Computed values

Compound & Space group & Method & Remark & Electron effective mass [electron masses] \\
\hline
Li2ZnSnSe2Te2 & C2 & PBEsol & - & 0.14 \\
CaMgSbI & R$\bar{3}$m & r2SCAN+D3(BJ) & - & 0.38 \\
Sr$_4$P$_2$ClBr & P2/m & WC & doubtful & 0.44 \\
Ca$_6$PtO$_8$ & Fm$\bar{3}$m & PBEsol & - & 0.78 \\
BeCd2STe2 & P63mc & r²SCAN & - & 0.16 \\
Sr$_2$CaTe$_3$ & P$\bar{3}$m1 & PBEsol & - & 0.33 \\
LaLuTa$_2$O$_8$ & C2 & PBEsol & doubtful & 1.43 \\
Au$_2$HfCl$_2$Br$_4$ & C2/m & PBEsol & - & 0.40 \\
AgCuAlGaTe$_4$ & I$\bar{4}$ & SCAN & doubtful & 0.06 \\
AsPO$_4$ & Cmcm & OFR2 & - & 1.20 \\
ordered Al$_{0.5}$In$_{1.5}$S$_3$ & Cm & mBJ & - & 0.44 \\
In$_3$AlSbAs$_3$ & Amm2 & HSE12 & - & 0.06 \\
W$_4$SeS$_3$Te$_4$ & Cm & r2SCAN+D3(BJ) & doubtful & 0.57 \\
Cs3AuBr2 & I4/mmm & N12 & - & 0.51 \\
KLu$_2$NbO$_6$ & C2/m & PBEsol & doubtful & 2.60 \\
ordered Al$_{0.75}$In$_{0.25}$Se$_2$ & Cm & rVV10 & doubtful & 0.73 \\